Simulation summary

When TiSn3S7Se (space group R3m, No. 160) (+2% uniaxial strain along [0001]) is calculated with GW (G0W0 from HSE06), the calculated minimum vertical band gap is 1.697 eV.